{"compound": "La-In-Sn compound LaIn2Sn", "space_group": "P4/mmm, #123", "method": "DFT-r2SCAN", "R(450 nm) [%]": 62, "R(550 nm) [%]": 72, "R(633 nm) [%]": 73, "R(650 nm) [%]": 73}
{"compound": "holmium titanium germanide HoTiGe", "space_group": "P4/nmm, #129", "method": "DFT-r2SCAN", "R(450 nm) [%]": 53, "R(550 nm) [%]": 46, "R(633 nm) [%]": 46, "R(650 nm) [%]": 45}
{"compound": "bismuth vanadium oxide Bi6VO12", "space_group": "R-3, #148", "method": "DFT-r2SCAN", "R(450 nm) [%]": 16, "R(550 nm) [%]": 34, "R(633 nm) [%]": 32, "R(650 nm) [%]": 30}
{"compound": "ruthenium platinum phosphide RuPtP", "space_group": "Pnma, #62", "method": "DFT-r2SCAN", "R(450 nm) [%]": 44, "R(550 nm) [%]": 52, "R(633 nm) [%]": 54, "R(650 nm) [%]": 54}
{"compound": "Y-Cu compound Y3Cu11", "space_group": "Immm, #71", "method": "DFT-r2SCAN", "R(450 nm) [%]": 57, "R(550 nm) [%]": 56, "R(633 nm) [%]": 61, "R(650 nm) [%]": 63}
{"compound": "Y-Nb-Pd compound Y2NbPd9", "space_group": "P4/mmm, #123", "method": "DFT-r2SCAN", "R(450 nm) [%]": 53, "R(550 nm) [%]": 53, "R(633 nm) [%]": 60, "R(650 nm) [%]": 61}
{"compound": "Nb14WMo", "space_group": "Cmmm", "method": "DFT-r2SCAN", "R(450 nm) [%]": 58, "R(550 nm) [%]": 57, "R(633 nm) [%]": 58, "R(650 nm) [%]": 58}
{"compound": "nickel zinc silicide Ni2ZnSi2", "space_group": "P-3m1, #164", "method": "DFT-r2SCAN", "R(450 nm) [%]": 50, "R(550 nm) [%]": 48, "R(633 nm) [%]": 46, "R(650 nm) [%]": 46}
{"compound": "La-Ir-Ga compound La2Ir2Ga3", "space_group": "C2/m, #12", "method": "DFT-r2SCAN", "R(450 nm) [%]": 45, "R(550 nm) [%]": 48, "R(633 nm) [%]": 52, "R(650 nm) [%]": 52}
{"compound": "Sc-Mo-Ag compound Sc2MoAg", "space_group": "P4/mmm, #123", "method": "DFT-r2SCAN", "R(450 nm) [%]": 49, "R(550 nm) [%]": 50, "R(633 nm) [%]": 55, "R(650 nm) [%]": 55}
{"compound": "NbNi6Cu5", "space_group": "P2/m", "method": "DFT-r2SCAN", "R(450 nm) [%]": 58, "R(550 nm) [%]": 65, "R(633 nm) [%]": 67, "R(650 nm) [%]": 68}
{"compound": "calcium gallium germanide Ca3Ga2Ge3", "space_group": "Cmcm, #63", "method": "DFT-r2SCAN", "R(450 nm) [%]": 47, "R(550 nm) [%]": 46, "R(633 nm) [%]": 43, "R(650 nm) [%]": 43}
{"compound": "Y2PtN2", "space_group": "I4/mmm", "method": "DFT-r2SCAN", "R(450 nm) [%]": 22, "R(550 nm) [%]": 39, "R(633 nm) [%]": 49, "R(650 nm) [%]": 51}
{"compound": "zirconium iron boride ZrFe5B2", "space_group": "Immm, #71", "method": "DFT-r2SCAN", "R(450 nm) [%]": 52, "R(550 nm) [%]": 58, "R(633 nm) [%]": 60, "R(650 nm) [%]": 60}
{"compound": "Ca-Mg-Au compound Ca2MgAu6", "space_group": "P-3m1, #164", "method": "DFT-r2SCAN", "R(450 nm) [%]": 60, "R(550 nm) [%]": 74, "R(633 nm) [%]": 73, "R(650 nm) [%]": 73}
{"compound": "LaRh2B2N", "space_group": "I4/mmm, #139", "method": "DFT-r2SCAN", "R(450 nm) [%]": 50, "R(550 nm) [%]": 49, "R(633 nm) [%]": 47, "R(650 nm) [%]": 47}
{"compound": "copper rhodium iridium sulfide CuRhIrS4", "space_group": "Imma, #74", "method": "DFT-r2SCAN", "R(450 nm) [%]": 41, "R(550 nm) [%]": 40, "R(633 nm) [%]": 35, "R(650 nm) [%]": 35}
{"compound": "Ti-Co-Ga compound TiCo4Ga", "space_group": "F-43m, #216", "method": "DFT-r2SCAN", "R(450 nm) [%]": 58, "R(550 nm) [%]": 59, "R(633 nm) [%]": 62, "R(650 nm) [%]": 62}
{"compound": "Pd7GeP2", "space_group": "I4/mmm, #139", "method": "DFT-r2SCAN", "R(450 nm) [%]": 48, "R(550 nm) [%]": 58, "R(633 nm) [%]": 60, "R(650 nm) [%]": 61}
{"compound": "Sc3MgIr8", "space_group": "P3m1", "method": "DFT-r2SCAN", "R(450 nm) [%]": 61, "R(550 nm) [%]": 65, "R(633 nm) [%]": 63, "R(650 nm) [%]": 62}
{"compound": "calcium lanthanum telluride CaLaTe2", "space_group": "P4/mmm, #123", "method": "r2SCAN+rVV10", "R(450 nm) [%]": 19, "R(550 nm) [%]": 11, "R(633 nm) [%]": 10, "R(650 nm) [%]": 11}
{"compound": "La2Zn2Ga", "space_group": "C2/m", "method": "DFT-r2SCAN", "R(450 nm) [%]": 57, "R(550 nm) [%]": 59, "R(633 nm) [%]": 58, "R(650 nm) [%]": 58}
{"compound": "ordered TiFeIrIn0.5Ga0.5", "space_group": "P-4m2, #115", "method": "DFT-r2SCAN", "R(450 nm) [%]": 51, "R(550 nm) [%]": 46, "R(633 nm) [%]": 49, "R(650 nm) [%]": 49}
{"compound": "lanthanum ruthenium rhodium silicide LaRuRhSi2", "space_group": "I-4m2, #119", "method": "DFT-r2SCAN", "R(450 nm) [%]": 41, "R(550 nm) [%]": 47, "R(633 nm) [%]": 48, "R(650 nm) [%]": 48}
{"compound": "silver nickel selenide AgNiSe2", "space_group": "R-3m, #166", "method": "DFT-r2SCAN", "R(450 nm) [%]": 42, "R(550 nm) [%]": 50, "R(633 nm) [%]": 54, "R(650 nm) [%]": 54}
{"compound": "ScCd3", "space_group": "P63/mmc", "method": "DFT-r2SCAN", "R(450 nm) [%]": 49, "R(550 nm) [%]": 53, "R(633 nm) [%]": 58, "R(650 nm) [%]": 59}
{"compound": "Sc3MgGa2", "space_group": "P-3m1", "method": "DFT-r2SCAN", "R(450 nm) [%]": 56, "R(550 nm) [%]": 56, "R(633 nm) [%]": 57, "R(650 nm) [%]": 57}
{"compound": "Ag-Au-Ga compound Ag5Au5Ga2", "space_group": "C2/m, #12", "method": "DFT-r2SCAN", "R(450 nm) [%]": 63, "R(550 nm) [%]": 77, "R(633 nm) [%]": 81, "R(650 nm) [%]": 81}
{"compound": "rhodium gallium arsenide Rh4GaAs", "space_group": "Pmc21, #26", "method": "DFT-r2SCAN", "R(450 nm) [%]": 55, "R(550 nm) [%]": 59, "R(633 nm) [%]": 60, "R(650 nm) [%]": 60}
{"compound": "Ta-V-Mo compound Ta3V8Mo", "space_group": "P3m1, #156", "method": "DFT-r2SCAN", "R(450 nm) [%]": 62, "R(550 nm) [%]": 63, "R(633 nm) [%]": 62, "R(650 nm) [%]": 62}
{"compound": "V-Cr-Ga compound V3Cr2Ga", "space_group": "P4/mmm, #123", "method": "DFT-r2SCAN", "R(450 nm) [%]": 57, "R(550 nm) [%]": 56, "R(633 nm) [%]": 52, "R(650 nm) [%]": 52}
{"compound": "palladium lead phosphide Pd5PbP", "space_group": "P4/mmm, #123", "method": "DFT-r2SCAN", "R(450 nm) [%]": 54, "R(550 nm) [%]": 61, "R(633 nm) [%]": 62, "R(650 nm) [%]": 61}